Calculated properties

Crystal	Symmetry	System	Theory	Remark	Result
PdZnIn4	P4/mmm	-	r2SCAN+SOC	-	N(E) within ~0.2 eV of E_F 0.338 states/eV per atom
Ti4NiCu3	Pmm2	-	r²SCAN	-	average volume per atom 13.9 A^3/atom
Al3Ru2	No. 139	Cr dopant on a Ru site, 1-in-10 replacement	r²SCAN	-	substitution energy 1.33 eV
Cd3HgSeS3	Amm2	-	r²SCAN	-	crystallographic density D_x 5.592 g cm⁻³; nearest-neighbor distance averaged over all atoms 2.568 angstrom; unit-cell parameter a 4.217 angstrom; cell length b 8.437 angstrom; c lattice constant 11.90 angstrom; mean interatomic distance between sulfur and its 4 nearest neighbouring atoms 2.561 angstrom
TiRu3RhAl3	P4mm	Hf substituting for Ti, 1 in 4	r2SCAN+rVV10	doubtful: it includes the strain energy of another functional's geometry	substitution energy 0.33 eV
ordered ZrS1.25Se0.25Te0.5	No. 6	-	r2SCAN+D3(BJ)	doubtful: the gap is so narrow that the bands may be crossed or inverted	calculated minimum vertical band gap 0.362 eV
Ag2La2O5 (100) surface	No. 12	film thickness 18.4 Å	r²SCAN	-	γ_surf 0.67 J m⁻²
GaCsSe2 (001) surface	No. 15	film thickness 11.3 Å	r²SCAN	-	calculated band gap E_g 2.80 eV